Calculated properties

[r2SCAN+SOC] Zn-Cu-Ag compound Zn₂CuAg (space group Imma) (remark: doubtful: the cell and its end members may not have kept one structure): ΔE_mix vs. Fd3̄m ZnAg and Fd3̄m ZnCu = 35.80 meV/atom